First-principles data

orthorhombic lanthanum palladium silicide La3Pd5Si [#74], at the r2SCAN equilibrium geometry, lattice constants ordered a < c < b by DFT (r2SCAN) => Sharvin conductance per unit area through the (111) plane 0.249 ×10¹⁵ S/m²